First-principles data

Formula & System & Method & Remark & Log10 of the high-pressure rate constant in s⁻¹ (200 °C) & Log10 of the high-pressure rate constant in s⁻¹ (300 °C) & Log10 of the high-pressure rate constant in s⁻¹ (400 °C) \\
\hline
gas-phase reaction SnCl3(NHEt) → SnCl3(NH2) + C2H4 & - & transition-state theory on r2SCAN-D4//PBE0-D3(BJ) & not checked against measurements & -13.1 & -8.5 & -5.2 \\
gas-phase reaction GeH3(NH2) → GeH2 + NH3 & - & transition-state theory on r2SCAN-D4//PBE0-D3(BJ) & not checked against measurements & -11.2 & -6.8 & -3.8 \\
the gas-phase reaction GaMe2(OiPr) → GaMe2(OH) + propene & - & transition-state theory on ωB97M(2)//PBE0-D3(BJ) & not checked against measurements & -15.4 & -10.3 & -6.7 \\
the gas-phase reaction Si(NiPr2)(OMe)3 → SiH(OMe)3 + iPrN=CMe2 & - & transition-state theory on PBE0-D3(BJ) & not checked against measurements & -18.3 & -12.9 & -9.0 \\
the gas-phase reaction GeCl3(NEt2) → GeCl3(NHEt) + C2H4 & - & transition-state theory on PBE0-D3(BJ) & not checked against measurements & -18.5 & -12.9 & -8.9 \\
gas-phase reaction GeMe3(NMe2) → GeHMe3 + MeN=CH2 & - & transition-state theory on ωB97M(2)//PBE0-D3(BJ) & not checked against measurements & -24.7 & -18.0 & -13.3 \\
gas-phase reaction BMe2(nPr) → BHMe2 + propene & - & transition-state theory on r2SCAN-D4//ωB97M-V & not checked against measurements; the saddle lies below the separated products & -1.7 & 0.8 & 2.5 \\
gas-phase reaction SbH2(NH2) → SbH + NH3 & - & transition-state theory on ωB97M(2)//PBE0-D3(BJ) & not checked against measurements; the products need a change of spin & -8.1 & -4.4 & -1.7 \\
gas-phase reaction B(OMe)3 → BH(OMe)2 + HCHO & - & transition-state theory on ωB97M-V//PBE0-D3(BJ) & not checked against measurements & -21.0 & -14.9 & -10.6 \\
the gas-phase reaction Bi(NiPr2)3 → BiH(NiPr2)2 + iPrN=CMe2 & - & transition-state theory on ωB97M(2)//PBE0-D3(BJ) & not checked against measurements & -6.8 & -3.3 & -0.8 \\
gas-phase reaction Ti(tBu)(OMe)3 → TiH(OMe)3 + Me2C=CH2 & - & transition-state theory on ωB97M(2)//PBE0-D3(BJ) & not checked against measurements & -4.4 & -1.3 & 0.9 \\
the gas-phase reaction SeHPh → Se + C6H6 & - & transition-state theory on ωB97M-V//PBE0-D3(BJ) & not checked against measurements; the program warned about an electronic state; the products need a change of spin & -8.5 & -4.8 & -2.2 \\
gas-phase reaction Ag(NEt2) → AgH + EtN=CHMe & - & transition-state theory on ωB97M(2)//PBE0-D3(BJ) & not checked against measurements & -3.1 & -0.2 & 1.9 \\
the gas-phase reaction Zr(NHiPr)(NMe2)3 → Zr(NH2)(NMe2)3 + propene & - & transition-state theory on CCSD(T)//PBE0-D3(BJ) & not checked against measurements & -18.3 & -12.8 & -8.9 \\
gas-phase reaction GeCl3(NHEt) → GeHCl3 + HN=CHMe & - & transition-state theory on r2SCAN-D4//PBE0-D3(BJ) & not checked against measurements & -16.1 & -11.0 & -7.4 \\
gas-phase reaction InMe2(iBu) → InHMe2 + Me2C=CH2 & - & transition-state theory on CCSD(T)//PBE0-D3(BJ) & not checked against measurements & -2.7 & 0.0 & 1.9 \\
gas-phase reaction Mo(OMe)4 → MoH(OMe)3 + HCHO & - & transition-state theory on ωB97M(2)//PBE0-D3(BJ) & not checked against measurements; the saddle lies below the separated products; a ground state's spin is unsure; the products need a change of spin & 3.0 & 4.9 & 6.2 \\
gas-phase reaction Si(OMe)3(OtBu) → Si(OH)(OMe)3 + Me2C=CH2 & - & transition-state theory on ωB97M(2)//PBE0-D3(BJ) & not checked against measurements & -11.8 & -7.2 & -4.1 \\
gas-phase reaction GaH3 → GaH + H2 & - & transition-state theory on r2SCAN-D4//PBE0-D3(BJ) & not checked against measurements & -10.1 & -5.9 & -2.9 \\
gas-phase reaction SbH2(NMe2) → SbH3 + MeN=CH2 & - & transition-state theory on PBE0-D3(BJ) & not checked against measurements & -17.9 & -12.4 & -8.6 \\
the gas-phase reaction Zr(NHMe)(OMe)3 → ZrH(OMe)3 + HN=CH2 & - & transition-state theory on PBE0-D3(BJ) & not checked against measurements; the saddle lies below the separated products & -7.8 & -4.2 & -1.7 \\
gas-phase reaction TiH(NMe2)3 → Ti(NMe2)2 + HNMe2 & - & transition-state theory on PBE0-D3(BJ) & not checked against measurements; the saddle lies below the separated products; the products need a change of spin & -8.8 & -4.8 & -2.1 \\
the gas-phase reaction SiPh(OMe)3 → SiHPh(OMe)2 + HCHO & - & transition-state theory on ωB97M-V//PBE0-D3(BJ) & not checked against measurements & -21.8 & -15.7 & -11.4 \\
gas-phase reaction Al(nBu)Cl2 → AlHCl2 + C4H8 & C4H8: 1-butene & transition-state theory on CCSD(T)//PBE0-D3(BJ) & not checked against measurements & -2.8 & 0.0 & 2.0 \\